Computed values

Crystal & Space group & System & Theory & Remark & Surface formation energy [J m⁻²] & experiment \\
\hline
rhombohedral AgGdS2(11-20) slab & No. 160 & 4.4 Å thick film & PBE & - & 0.40 & - \\
tetragonal Ti4CN(100) slab & No. 119 & 6.2 Å thick film & LDA & doubtful: it includes the strain energy of another functional's geometry & 2.27 & - \\
orthorhombic FeMo2(001) slab & No. 69 & 6.4 Å thick film & SevenNet-0 (machine-learned potential) & - & 2.83 & - \\
monoclinic Ga4InPSb4(010) slab & No. 8 & 6.4 Å thick film & PBEsol+D3(BJ) & doubtful: it includes the strain energy of another functional's geometry & 0.83 & - \\
orthorhombic Ni2GeSi(110) slab & No. 25 & 4.6 Å thick film & PW91 & doubtful: it includes the strain energy of another functional's geometry & 0.79 & - \\
tetragonal Ta2Be(101) slab & No. 140 & 3.8 Å thick film & PET-OMAD-S (machine-learned potential) & - & 2.91 & - \\
rhombohedral ZnMgO2(11-20) slab & No. 160 & 6.4 Å thick film & LDA & - & 1.41 & - \\
rock-salt TiN & Fm-3m & (001) surface, 10.6 Å film & SCAN & doubtful: it includes the strain energy of another functional's geometry & 1.51 & - \\
tetragonal Fe2Si(001) slab & No. 139 & 4.4 Å thick film & LDA & doubtful: it includes the strain energy of another functional's geometry & 3.70 & - \\
β-Si3N4 & P63/m & (0001) surface, 7.3 Å film & revPBE+D3(BJ) & doubtful: it includes the strain energy of another functional's geometry & 3.23 & Si3N4 (phase not stated): mean surface energy 1.8 J/m² (clean powder) \\
monoclinic Ga2AsP(010) slab & No. 8 & 5.9 Å thick film & PET-OMAD-S (machine-learned potential) & - & 0.71 & - \\
LiNiO2 & I41/amd & (001) surface, 4.2 Å film & PBEsol & doubtful: it includes the strain energy of another functional's geometry & 1.42 & - \\
hexagonal BiMn(10-10) slab & No. 194 & 11.2 Å thick film & WC & - & 0.91 & - \\
chalcopyrite CuInSe2 & I-42d & (110) surface, 8.2 Å film & PBE+D3 & doubtful: it includes the strain energy of another functional's geometry & 0.59 & - \\
Ni2CuZn & Fm-3m & (110) surface, 6.1 Å film & MACE-MPA-0 (machine-learned potential) & - & 1.60 & - \\
monoclinic TaYO4(100) slab & No. 4 & 10.3 Å thick film & RPBE & doubtful: it includes the strain energy of another functional's geometry & 0.89 & - \\